Simulation summary

Formula & Symmetry & System & Functional & Remark & Result \\
\hline
orthorhombic AgMgCsS$_{2}$ & Cmme, #67 & - & r²SCAN & - & frequency of the lowest Γ-point optical mode (negative values denote imaginary frequencies) 32.19 cm^-1 \\
tetragonal RuTa$_{2}$ & P4/mmm, #123 & - & r²SCAN & - & N(E) within ~0.2 eV of E$_{F}$ 0.773 states/eV per atom; ħω_p (directional average) 3.954 eV; Drude plasma frequency for light polarized in the basal plane 4.378 eV; Drude ħω_p (c-axis component) 2.926 eV; orientationally averaged ρλ figure of merit 13.15 10⁻¹⁶ Ω m²; in-plane ρλ product 10.61 10⁻¹⁶ Ω m² \\
CsKLi2ZrSe4 & P2 & -3% uniaxial strain along [100], other dimensions held & r²SCAN & without LO-TO splitting & highest Γ-point phonon frequency 434 cm^-1 \\
layered lithium niobite & - & - & GGA-PBEsol & - & calculated band-gap energy 1.66 eV \\